- TaW2(001) surface (space group Fmmm), 6.7 Å thin film: EAM (force field) surface energy per unit area 2.52 J m-2
- ordered Ge0.5Sn0.5O2(001) surface (space group P21/c), 5.1 Å thin film: rigid-ion Morse (force field) surface energy per unit area 1.89 J m-2
- Hg3S2Te(11-20) surface (space group P3m1), 8.5 Å thin film: PET-OMAD-S+D3(BJ) (machine-learned potential) surface energy per unit area 0.35 J m-2
- LiNbO3-type LiTaO3(11-20) surface, 10.3 Å thin film: MACE-MPA-0+D3(BJ) (machine-learned potential) surface energy per unit area 1.54 J m-2
- FeB-type TiSi(001) surface (space group Pnma), 9.9 Å thin film: MACE-MPA-0 (machine-learned potential) surface energy per unit area 2.36 J m-2
- InGaO3(0001) surface (space group R-3), 9.5 Å thin film: DFT-PBE surface energy per unit area 1.00 J m-2
- Al(111) surface (space group Fm-3m), 6.9 Å thin film: RPBE+D3 surface energy per unit area 1.04 J m-2 [observed: Al (fcc, Fm-3m): mean surface energy = 1.1 J/m²]
- Li5NCl2(11-20) surface (space group R-3m), 7.2 Å thin film: r2SCAN+D3(BJ) surface energy per unit area 0.69 J m-2